Simulation summary

PET-OMat-S (machine-learned potential) run on Cd3Mg2S3Se2 (R3m) (remark: without LO-TO splitting) finished: maximum zone-center phonon frequency (no LO-TO splitting) = 364 1/cm